Computed values

r2SCAN run on orthorhombic KScBr4 [Cmmm], +1.5% shear strain between [001] and [100] finished: hole mass (harmonic mean over directions) = 2.615 m_e
BLYP run on trigonal Mg2ZnO3 [P-3m1], +1% biaxial strain in the (0001) plane (remark: doubtful) finished: hole mass (harmonic mean over directions) = 1.849 m_e
r²SCAN+D3(BJ)-ATM run on cubic Sr2HfSiO6 [Fm-3m] (remark: doubtful) finished: hole mass (harmonic mean over directions) = 1.161 m_e
LDA run on monoclinic Hg11Ga4P4Cl16 [C2/m], +1% uniaxial strain along [001] (remark: doubtful) finished: hole mass (harmonic mean over directions) = 3.223 m_e